formula & space group & system & experimental value & functional & result \\
\hline
ZnSe & P63mc & on the lattice of ZnS & unstrained ZnSe (F-43m): refractive index 2.66 (wavelength given as 500-600 nm); unstrained ZnSe (cubic, F-43m): electronic permittivity 5.9 & PBEsol & lowest q = 0 optical phonon frequency ν$_{opt}$ (minus sign if imaginary) 21.73 cm^-1; relative permittivity ε$_r$ (electronic contribution, averaged over directions) 7.127; directionally averaged long-wavelength refractive index 2.670 \\
orthorhombic OsPSb & Pmn2$_1$, No. 31 & - & - & PET-MAD-S 1.6 (machine-learned potential) & lowest q = 0 optical phonon frequency ν$_{opt}$ (minus sign if imaginary) 101.8 cm^-1 \\
rhombohedral indium aluminum oxide (InAlO$_3$) & R3m, No. 160 & (10$\bar{1}$0) biaxial strain, ε = -2.25% & - & PBE & lowest q = 0 optical phonon frequency ν$_{opt}$ (minus sign if imaginary) 180.3 cm^-1 \\
tetragonal ordered ZnSe$_{0.4}$Te$_{0.6}$ & I$\bar{4}$m2, No. 119 & - & - & Stillinger-Weber (force field) & lowest q = 0 optical phonon frequency ν$_{opt}$ (minus sign if imaginary) 52.26 cm^-1 \\
monoclinic ordered Cd$_{0.25}$Zn$_{0.75}$O & C2/m, No. 12 & - & - & LDA & lowest q = 0 optical phonon frequency ν$_{opt}$ (minus sign if imaginary) 108.4 cm^-1 \\
tetragonal Pd-Cu-Au-Sn compound PdCu$_2$AuSn$_2$ & I4mm, No. 107 & - & - & PET-OMat-S (machine-learned potential) & lowest q = 0 optical phonon frequency ν$_{opt}$ (minus sign if imaginary) 44.88 cm^-1 \\
niobium sulfide (NbS$_2$) & - & two-dimensional crystal & - & PBEsol & lowest q = 0 optical phonon frequency ν$_{opt}$ (minus sign if imaginary) 213.9 cm^-1 \\
GeP & - & sheet, +1.5% biaxial strain in its plane & - & LDA & lowest q = 0 optical phonon frequency ν$_{opt}$ (minus sign if imaginary) 64.06 cm^-1 \\
tetragonal indium aluminum antimonide (In$_2$Al$_5$Sb$_7$) & I$\bar{4}$m2, No. 119 & - & - & SevenNet-l3i5 (machine-learned potential) & lowest q = 0 optical phonon frequency ν$_{opt}$ (minus sign if imaginary) 26.62 cm^-1 \\
Sn2CSi5 & P-42m & - & - & SevenNet-0 (machine-learned potential) & lowest q = 0 optical phonon frequency ν$_{opt}$ (minus sign if imaginary) 54.88 cm^-1 \\
cubic cesium gold indium bromide (Cs$_2$AuInBr$_6$) & Fm$\bar{3}$m, No. 225 & - & - & LDA & lowest q = 0 optical phonon frequency ν$_{opt}$ (minus sign if imaginary) 25.43 cm^-1 \\
tetragonal TiBaO$_3$ & - & pressurized to 2 GPa & - & PET-OMAD-S (machine-learned potential) & lowest q = 0 optical phonon frequency ν$_{opt}$ (minus sign if imaginary) -107.4 cm^-1 \\